Formula; Symmetry; System; Theory; Mean density of states in a window of roughly ±0.4 eV centred on EF [states/eV per atom]
Ba2Au3Cu; Fmmm, no. 69; neutral Cu antisite on the Au site (site 1 of 2), 36-atom cell; hybrid DFT (HSE06); 0.326
CsCl-type RuSi; Pm-3m, no. 221; -; MS-B86bl; 0.129
Ca3Pt4Zn7; P-1, no. 2; Mg on the Zn site (next to 3 Pt and 5 Zn), 1 in 14; hybrid DFT (HSE06); 0.322
In3Se2; R-3m, no. 166; S on the Se site, 1 in 14; DFT (PBEsol); 0.291
TaW2MoSe8; P-6m2; neutral Mo-on-W antisite, 36-atom cell; optB88-vdW; 0.217
YPd3S4; Pm-3n, no. 223; Br on the S site, 1 in 16; hybrid DFT (HSE06); 0.249
Pt2S2SeTe; Cm; Bi substituting for Pt (next to 1 S, 2 Se and 3 Te), 1 in 12; r2SCAN+rVV10; 0.185
Ca2Cu3AlGe4; P-4m2, no. 115; neutral O at an interstitial site, 30-atom cell; mBEEF; 0.285